When orthorhombic Mo$_{3}$Ta$_{2}$W$_{3}$ (No. 47) (SL with (m, n) = (1, 1)) is calculated with SCAN, the DOS within ~0.4 eV of E$_{F}$ is 0.419 states/eV per atom.
We ran vdW-DF-cx on tetragonal CoZn$_{3}$ (No. 139) and found that its DOS within ~0.4 eV of E$_{F}$ is 0.647 states/eV per atom.